Simulation summary

The (110) surface plane of tetragonal Co2Pt2NiAl in P4mm, tetragonal (slab thickness = 5.7 Å) was studied in DFT-LDA, where its E_vac − E_F equals 5.10 eV. A (110) film of IrNiCuAl (about 8 Å thick, with Pt for the outermost Al) was studied in r2SCAN meta-GGA, where its E_vac − E_F equals 5.22 eV. The (11-20) surface plane of rhombohedral Ta4C2N in R-3m, rhombohedral (slab thickness = 4.7 Å) was studied in r2SCAN meta-GGA, where its E_vac − E_F equals 3.65 eV. The (110) surface of Mo4Cr5 in I4/mmm (6.3 Å film) was studied in HSE06 hybrid DFT, where its E_vac − E_F equals 4.89 eV. The (100) surface of Sb4SeTe5 in Imm2 (4.3 Å film) was studied in r²SCAN+D4, where its E_vac − E_F equals 4.11 eV. Within r2SCAN meta-GGA, the (100) surface of TiTa in Cmmm (9.3 Å film) is found to have an E_vac − E_F of 4.74 eV. Within HSE06 hybrid DFT, the (11-20) surface plane of hexagonal Zr2In in P6_3/mmc, hexagonal (slab thickness = 10.0 Å) is found to have an E_vac − E_F of 4.16 eV. The (100) surface plane of orthorhombic Ir2Si in Pnma, orthorhombic (slab thickness = 13.1 Å) was studied in r²SCAN+SOC, where its E_vac − E_F equals 4.96 eV. Within GGA-PBEsol, a (11-20) surface slab of Mg2Pd3Sb (~9 Å thick, indexed on the ordered crystal's axes, outermost Mg replaced by Cd) is found to have an E_vac − E_F of 4.48 eV. Within MGGAC, the (110) surface of ScAuZnAl in F-43m (11.4 Å film) is found to have an E_vac − E_F of 4.24 eV. Within HSE06 hybrid DFT, the (11-20) surface plane of trigonal WMoCrC3 in P3m1, trigonal (slab thickness = 5.7 Å) is found to have an E_vac − E_F of 4.46 eV. Within GGA-PBEsol, a neutral vacant Te site (next to 1 Hf and 2 Nb) in a sheet of Hf2NbTe6 (supercell of 27 atoms) (remark: doubtful: the result may have an error that comes from the set-up or the analysis) is found to have an E_vac − E_F of 4.64 eV. The (010) surface plane of orthorhombic MnFeGe in Pmmn, orthorhombic (slab thickness = 9.4 Å) was studied in DFT-LDA, where its E_vac − E_F equals 4.81 eV. Within r2SCAN meta-GGA, the (110) surface plane of tetragonal ScPdAg in I4mm, tetragonal (slab thickness = 9.7 Å) is found to have an E_vac − E_F of 3.84 eV. A (101) surface slab of MnFe2Al3 (approx. thickness: 8 Å, orientation: {310} (parent cubic basis), substitution: Cd for outermost Al) was studied in GGA-PBEsol, where its E_vac − E_F equals 4.21 eV. The (11-20) surface plane of hexagonal Zr2TiN in P6_3/mmc, hexagonal (slab thickness = 7.9 Å) was studied in r²SCAN+D3(BJ), where its E_vac − E_F equals 3.06 eV. Within GGA-PBEsol, the (010) surface plane of orthorhombic V2TaNbO8 in Immm, orthorhombic (slab thickness = 9.8 Å) is found to have an E_vac − E_F of 4.33 eV. Experiment gives Ta (Im-3m) a work function of 4 eV (polycrystal, outgassed and annealed at high temperature in high vacuum). The (0001) surface plane of hexagonal Ta in P6_3/mmc, hexagonal (slab thickness = 9.3 Å) was studied in r²SCAN+D3(BJ)+SOC, where its E_vac − E_F equals 3.31 eV. Within HSEsol, a (100) film of NbNi8 (about 11 Å thick ({110} on the underlying cubic axes), with Pd for the outermost Ni) (remark: doubtful) is found to have an E_vac − E_F of 4.62 eV. Within r2SCAN meta-GGA, the (110) surface of Pd4Ni5 in I4/mmm (11.0 Å film) is found to have an E_vac − E_F of 4.82 eV. Within SOGGA, the (100) surface plane of tetragonal Ni6SnSe2 in I4mm, tetragonal (slab thickness = 3.6 Å) is found to have an E_vac − E_F of 4.53 eV. The (110) surface plane of orthorhombic Ba6Mg2In in Fmmm, orthorhombic (slab thickness = 11.2 Å) was studied in r²SCAN+SOC, where its E_vac − E_F equals 2.40 eV. Within vdW-DF2, the (11-20) surface plane of hexagonal Mn2Co2SiGe in P-6m2, hexagonal (slab thickness = 6.0 Å) is found to have an E_vac − E_F of 4.99 eV. The (110) surface plane of tetragonal SrLa4Ag5 in P4/mmm, tetragonal (slab thickness = 8.0 Å) was studied in HISS (remark: doubtful: the cells may differ in a second way, such as a distortion that only some of them made, so their differences needn't come from the stated change), where its E_vac − E_F equals 2.89 eV.